When C15H10BF2NO (P-1) is calculated with r2SCAN+rVV10, the field gradient Vzz (B) is -0.27 ×10²¹ V/m², the field gradient's asymmetry (B) is 0.58, the quadrupole coupling size (B) is 0.263 MHz, the highest NQR line (B) is 0.139 MHz, the field gradient Vzz (O) is 14.3 ×10²¹ V/m² and the field gradient's asymmetry (O) is 0.28.